r2SCAN meta-GGA gives an O atom (bonded to 1 Ga and 2 Zn; to 1 Ga and 3 Zn without the defect; 3.32 Å from the defect) at interstitial H (charge +1; as a hydroxyl; nearest metals In at 2.5 Å, Zn at 2.6 Å, In at 2.6 Å, Zn at 2.7 Å and Ga at 2.9 Å) in low-density a-InGaZnO<sub>4</sub> model with ρ = 5.53 g·cm⁻³ (remark: not checked against measurements; a learned potential made the glass; includes a lasting rearrangement of the glass; without the cell's charged background, about 0.2 eV higher per unit of positive charge; with the core hole its sign may differ) an initial-state O 1s binding-energy shift (relative to its element's mean in the defect-free film) of -0.13 eV and an initial-state O 1s binding-energy shift (relative to the same atom without the defect) of -0.31 eV.

PBE0-D3(BJ) predicts that gaseous BCl3(py) (py: pyridine) has a B-Cl distance (centre to ligand) of 1.827 Å, a B-N distance (centre to ligand) of 1.615 Å, an intrinsic atomic orbital charge on the central B of 0.13 e and a Bader charge on the central B of 2.05 e.